Simulation summary

formula; symmetry; theory; remark; ΔH_f [eV atom⁻¹]; measured
HfSiC2; R3m; MACE-MPA-0 (machine-learned potential); -; 0.08; -
hexagonal ScNi2Se3F; No. 187; PBEsol; -; -1.15; -
alpha-Sr3P2O8; -; PBE; doubtful: it includes the strain energy of another functional's geometry; -2.90; formation enthalpy -4129 kJ/mol (298 K)
Ni2Ge; Pnma; PBEsol; -; -0.37; formation enthalpy -110.1 kJ/mol
orthorhombic NbTiGe2; No. 65; LDA; -; -0.42; -
cubic PdCd3; No. 221; MACE-MPA-0 (machine-learned potential); -; -0.23; -
tetradymite-type Sb2SeTe2; R-3m; MACE-MPA-0 (machine-learned potential); doubtful: it includes the strain energy of another functional's geometry; -0.21; -
rhombohedral TaW2N3; No. 155; rSCAN; -; -0.61; -
orthorhombic BaPbHf2O6; No. 38; SevenNet-0 (machine-learned potential); -; -3.01; -
cubic CoMn; No. 221; PET-OMat-S (machine-learned potential); -; -0.06; -
tetragonal Ba2TaIrO6; No. 123; MACE-MPA-0 (machine-learned potential); -; -2.44; -
MnCo3; R-3m; PET-OMat-S (machine-learned potential); -; 0.07; -
HfTiSi8C10; Cm; PBE; -; -0.17; -
orthorhombic CoAgInSb; No. 31; PET-OMat-S (machine-learned potential); -; 0.09; -
tetragonal ordered GaTe0.5S0.5; No. 123; MACE-MPA-0 (machine-learned potential); -; -0.03; -
orthorhombic ordered AlP0.25As0.75; No. 25; r2SCAN; -; -0.66; -